According to WC, ordered GaP0.8As0.2 in I-4, No. 82 (remark: doubtful: it includes the strain energy of another functional's geometry) has an energy of formation of -0.4 eV/atom.
According to PBE+D3(BJ), ordered MoSeTe0.25S0.75 in Cm, No. 8 (+1% uniaxial strain along [100]) has a hole mass (harmonic mean over directions) of 1.036 m_e, an energy relative to the unstrained cell of 0.355 meV/atom and a uniaxial stress, positive in tension of 0.550 GPa.
At the MACE-MPA-0 (machine-learned potential) level, ZrWTe8 (zirconium tungsten telluride) in P422, No. 89 shows an energy of formation of -0.3 eV/atom.
According to WC, HfO2 in P42/nmc (-2% biaxial strain in the (110) plane) (remark: without LO-TO splitting) has a top optical phonon of 694 cm-1. Experimentally, unstrained HfO2 (monoclinic, P21/c) has a highest zone-centre phonon of 774 cm⁻¹ (highest Raman-active mode, Raman spectroscopy).
According to GGA-PBE, B2 MgAu (+3.6% uniaxial strain along [001], other dimensions held) (remark: without LO-TO splitting) has a top optical phonon of 174 cm-1.
At the DFT-LDA level, B1 lanthanum monosulfide shows a lattice constant a of 5.769 Å, a density of 5.913 g/cm³ and a mean distance to the nearest neighbour of 2.885 Å. In experiments on LaS (Fm-3m), a = 5.84 Å (rock-salt) and the density is 5.61 g/cm³ (x-ray).
At the DFT-LDA level, h-boron nitride in P63/mmc, No. 194 (+3% uniaxial strain along [1-100], other dimensions held) shows an energy relative to the unstrained cell of 21.32 meV/atom and a uniaxial stress, positive in tension of 25.30 GPa.
At the r2SCAN meta-GGA level, PbHfCaSrO6 in F-43m, No. 216 shows a calculated smallest direct gap of 3.273 eV.
According to LAK, Sn3TiS7Se in P3m1, No. 156 (-2.4% uniaxial strain along [1-100]) has a calculated smallest direct gap of 0.473 eV.
At the PET-MAD-S 1.6 (machine-learned potential) level, HfWTi2Si4 (hafnium tungsten titanium silicide) in Pm, No. 6 shows a lowest optical phonon at the zone centre (negative if imaginary) of 119.3 cm⁻¹.
According to r2SCAN meta-GGA, ordered Hf0.75Zr0.25O2 in Amm2, No. 38 (-2% uniaxial strain along [001]) has an energy relative to the unstrained cell of 4.807 meV/atom and a uniaxial stress, positive in tension of -6.754 GPa.
According to PBE+D3(BJ), ReWS3Se in P3m1, No. 156 has a volume of 18 Å³/atom.